DFT results

Formula; Space group; System; Method; Remark; Result
trigonal ordered W0.5Mo0.5S0.25Se1.75; P3m1, trigonal; under biaxial strain of -0.8% in the (0001) plane; PBE+D3(BJ); -; "lattice constant a 3.237 Å; lattice constant c 25.42 Å; density 8.238 g/cm³; mean distance to the nearest neighbour 2.507 Å; shortest distance from S to its first shell of neighbours 2.410 Å; longest distance from S to its first shell of neighbours 2.410 Å"
Mg6CdZnO8; P4/mmm; -; SevenNet-l3i5 (machine-learned potential); -; volume 10.4 Å³/atom
trigonal PbSiN2; P3m1, trigonal; -; LDA; -; hole mass (harmonic mean over directions) 0.425 m_e
orthorhombic Ru5Pt; Pmmn, orthorhombic; under biaxial strain of +0.75% in the (001) plane; MACE-MPA-0 (machine-learned potential); -; "energy relative to the unstrained cell 3.285 meV/atom; mean in-plane stress, positive in tension 4.912 GPa"
orthorhombic Cs2HgGeCl6; Amm2, orthorhombic; -; PBE+D3(BJ); doubtful: it includes the strain energy of another functional's geometry; formation energy -1.43 eV/atom
monoclinic Pd3NiGe2Si2; Pm, monoclinic; -; TPSS; -; density of states within about 0.2 eV of the Fermi level 0.274 states/eV per atom
LuScSi2O7; C2; -; WC; -; calculated smallest direct gap 4.817 eV
hexagonal ordered W0.5Mo0.5SSe; P-6m2, hexagonal; uniaxial strain ε = -1% along [1-100]; LDA; -; volume 18.0 Å³/atom
cubic ScHg3C; Pm-3m, cubic; -; LDA; without LO-TO splitting; highest zone-center phonon 330 cm-1
1T-PtSe2; P-3m1, trigonal; under biaxial strain of +1.5% in the (0001) plane; LDA; -; density of states within about 0.2 eV of the Fermi level 0.258 states/eV per atom
trigonal RhCo2Ag; P3m1, trigonal; -; PW91; -; volume 13.6 Å³/atom
trigonal NbWSSe3; P3m1, trigonal; (0001) plane strained biaxially by +2%, remaining dimensions unchanged; r2SCAN+D3(BJ); -; "density of states within about 0.2 eV of the Fermi level 0.493 states/eV per atom; energy relative to the unstrained cell 11.52 meV/atom; mean in-plane stress, positive in tension 4.435 GPa"
monoclinic Fe3CoMn3; Cm, monoclinic; under biaxial strain of +1% in the (100) plane; PBEsol; doubtful; volume 10.1 Å³/atom
orthorhombic Ta3VO10; Pmm2, orthorhombic; -; PET-OMat-S (machine-learned potential); -; volume 12.5 Å³/atom
cubic Ca3NSb; Pm-3m, cubic; -; PBEsol; -; calculated smallest direct gap 0.332 eV
tetragonal VTaO4; I4_1md, tetragonal; (001) plane strained biaxially by +2%, remaining dimensions unchanged; PET-OMat-S (machine-learned potential); -; "energy relative to the unstrained cell 12.78 meV/atom; mean in-plane stress, positive in tension 8.439 GPa"
Bi2FeAlO6; P4/mmm; at 4.5 GPa; SevenNet-l3i5 (machine-learned potential); -; volume 11.1 Å³/atom
LiBiCl4; -; 2D form; LAK; -; electron affinity 4.56 eV
GeSiO4; Cmmm; +2.4% uniaxial strain along [001]; GW (G₀W₀@PBE); -; calculated smallest direct gap 5.235 eV
cubic RbAlO2; Fd-3m, cubic; (111) plane strained biaxially by +1.6%, remaining dimensions unchanged; HSE06@PBE; -; calculated smallest direct gap 4.872 eV
orthorhombic Ag2PbGeTe4; Ama2, orthorhombic; -; TPSS; -; volume 31.2 Å³/atom
GaAl3As3Sb; Cm; +1.5% shear strain between [001] and [010]; HSE06@PBE; -; calculated smallest direct gap 1.701 eV
MgZnV2F10; C2; -; LAK; doubtful: it includes the strain energy of another functional's geometry; formation energy -3.38 eV/atom
trigonal ordered Ta1.5Nb1.5VN4; P3m1, trigonal; -; PBEsol; -; formation energy -1.33 eV/atom